DFT results

Te-doped orthorhombic Pbcn HfO2 with 3.12% of cation sites doped, stress-free, one quasi-random Hf31TeO64 cell
functional: HSE06 on r²SCAN+rVV10 geometries
remark: not checked against measurements
highest occupied state relative to that of the ferroelectric Pca2_1 phase (anion alignment): 0.29 eV
conduction band minimum relative to that of the polar Pca21 phase (aligned at the anions): 0.09 eV

the aqueous equilibrium [Cu(H2O)4]⁺ + C4H4NO2⁻ ⇌ [Cu(C4H4NO2)(H2O)] + 3 H2O, ligand, in any protonation state: succinimidate
functional: ωB97M-V/SMD//B3LYP-D4 with 12 explicit outer waters plus a DLPNO-CCSD(T) correction found without them
remark: the same calculation in ωB97M-V/SMD missed its lab check; the method's mean absolute error on like measurements is 2.3 log units; a structure keeps a stray imaginary mode
log K for binding at 25 °C: 12.8

*CH3C(CH)CHC(CH2)CH3 → *CH3C(C)CHC(CH2)CH3 + *H over Ru(0001)
functional: r²SCAN+rVV10//rev-vdW-DF2
remark: the same calculation in rev-vdW-DF2 missed its lab check
activation energy from the adsorbed reactant: 0.18 eV

substitutional B on one Sc site 4.8 Å below the Sc-terminated ScSi(010) surface, axes c < a < b, B relaxes off the site
functional: RPBE on rescaled rev-vdW-DF2 geometries
remark: the same calculation in rev-vdW-DF2 missed its lab check on pure metals; run without spin, though it may be magnetic
substitutional incorporation energy (B source: gaseous BH3 minus 3/2 H2, Sc sink: crystalline Sc): 3.17 eV

SiN(CH3)2/Mo(110)
functional: rev-vdW-DF2
remark: this method missed its lab check
E_form using CH4, NH3, SiH4 and H2 gases as references: -0.27 eV

hydroxylated α-Al2O3(0001), with 15.3 bridging OH per nm², after replacing 10.2 OH per nm² by F, removal of one surface atom as AlF3(g), 1.37 nm² cell
functional: rev-vdW-DF2//r²SCAN+rVV10
remark: not checked against measurements; an upper bound
minimum removal energy over the sites sampled, any ligands coming from the surface: 3.98 eV

diamond cubic Si (space group Fd-3m, no. 227), substitutional zinc atom neighboring lithium in an interstitial position (Zn_{Si}–Li_{i}), net spin 1 μB at charge 0 and 0 μB at charge -1
functional: HSE06
remark: from an extrapolated curve; such values missed their lab check
E_rel (q = 0, from the q = -1 geometry): 0.11 eV
Huang-Rhys parameter for charge state 0, from the relaxed geometry of charge state -1: 4.8

GeCl2 on the (101) face of low-cristobalite SiO2 bearing 4.9 single silanol groups per nm², coverage 0.61 per nm², intact
functional: rev-vdW-DF2//r²SCAN+rVV10
remark: the same calculation in r2SCAN+rVV10 missed its lab check
adsorption energy, defined as E(adsorbate/surface) − E(surface) − E(free adsorbate): -0.83 eV

LaB6 (lanthanum boride) (space group Pm-3m, no. 221), r2SCAN structure
functional: HSE06 + Boltzmann transport with a constant mean free path
remark: not checked against measurements
orbital contribution to the transverse MR ratio (3-axis avg., B·λ = 100 T·nm): 1.2 %
orbital contribution to the transverse MR ratio (3-axis avg., B·λ = 1000 T·nm): 11 %
longitudinal orbital magnetoresistance Δρ/ρ at Bℓ = 100 T nm, averaged over three axes: 1.3 %
longitudinal orbital magnetoresistance Δρ/ρ at Bℓ = 1000 T nm, averaged over three axes: 11 %

bare TiN(100) slab, full inhibitor layer of aniline (bound by aniline → C6H6N* + ½ H2), 1.78 nm² cell, 4.5 molecules per nm²
functional: rev-vdW-DF2//r²SCAN+rVV10
remark: r2SCAN+rVV10 missed its lab check on layers' densities and losses; its electronic state is in doubt
total reaction energy of the layer divided by its number of molecules: -0.98 eV
reaction energy for reinstating the most weakly bound molecule in the layer: -0.96 eV

zinc-blende InP, indium-site gold (AuIn)
functional: DD-RSH-CAM
remark: spin-orbit coupling matters here, and is left out; may be too deep; less sure for a partly filled d or f shell
(0/-1) level relative to the valence band maximum: 0.52 eV
(0/-1) level's depth below the conduction band minimum: 0.93 eV
(-1/-2) level relative to the valence band maximum: 0.92 eV
(-1/-2) level's depth below the conduction band minimum: 0.53 eV

4-layer stack of H-MoTe2 in AbA BcB CaC AbA stacking, sites lettered from the bottom, anions in capitals
functional: rev-vdW-DF2 with spin-orbit coupling
remark: not checked against measurements
VBM at K relative to the vacuum level above: -4.956 eV
fraction of the VBM probability density in layer 1 from the bottom: 0.00 %
fraction of the VBM probability density in layer 2 from the bottom: 0.00 %
fraction of the VBM probability density in layer 3 from the bottom: 2 %
fraction of the VBM probability density in layer 4 from the bottom: 98 %
CBM at 0.60 of Γ→K vs. vacuum (top surface): -4.229 eV

the gas-phase dissociative electron attachment e⁻ + ZnMe(OtBu) → ZnMe⁻ + OtBu
functional: ωB97M-V//ωB97X-D3(BJ)
remark: not checked against measurements
minimum energy thermochemically required for the reaction at 0 K: 3.02 eV

gas-phase reaction SiH3(CH2tBu) → SiH2 + neopentane
functional: PBE0-D3(BJ)
size of the imaginary frequency along the reaction coordinate at the transition state: 1186 cm-1
breaking Si-H bond length in the transition state: 1.501 Å
breaking Si-C bond length in the transition state: 2.266 Å
interatomic distance between carbon and hydrogen in the transition state, for the bond that forms: 1.575 Å

monoclinic HfO2(001) between TaC(001) electrodes, O atom (bonded to 2 Hf at 2.03 to 2.04 Å and 1 Ta at 2.14 Å; 2.1 Å into the monoclinic HfO2(001) from the electrode's outer plane) in a stack
functional: r²SCAN
remark: one small model of the interface
Bader partial charge q of oxygen (ground state): -1.34 e
on-site electron population difference, core-hole state minus ground state, in bands within ~1 eV of EF: -0.01

amorphous In2O3, In atom (bonded to 6 O at 2.19 to 2.26 Å), defect-free, quenched sample 3
functional: r²SCAN
remark: such values missed their lab check, which had only other elements; a learned potential made the glass
C_Q (e²qQ/h) of ¹¹⁵In: -86 MHz
asymmetry parameter of the nuclear quadrupole interaction: 0.63